Computed values

triclinic C4H4Cl2 (P-1, no. 2) by SevenNet-0 (machine-learned potential) (remark: doubtful: it includes the strain energy of another functional's geometry) -> enthalpy of formation -0.1 eV atom⁻¹
trigonal ordered Ga1.75Al0.25NP (P3m1, no. 156) by DFT (PBEsol) -> enthalpy of formation -0.3 eV atom⁻¹
cubic MnAg2I6 (Fm-3m, no. 225) by hybrid DFT (HSE06) (remark: doubtful: it includes the strain energy of another functional's geometry) -> enthalpy of formation -0.1 eV atom⁻¹
tetragonal InFe2Ti2 (P4/mbm, no. 127) by AM05 (remark: doubtful: it includes the strain energy of another functional's geometry) -> enthalpy of formation -0.2 eV atom⁻¹
Y3Ni4Ge4 (Immm) by DFT (PBEsol) -> enthalpy of formation -0.8 eV atom⁻¹
CuH4WNTe4 (I-4) by r2SCAN+D3(BJ) -> enthalpy of formation -0.1 eV atom⁻¹
B7N3As2Sb2 (R3m) by hybrid DFT (HSE06) (remark: doubtful: it includes the strain energy of another functional's geometry) -> enthalpy of formation 0.4 eV atom⁻¹
rhombohedral Ga3N2Sb (R3, no. 146) by LAK (remark: doubtful: it includes the strain energy of another functional's geometry) -> enthalpy of formation -0.1 eV atom⁻¹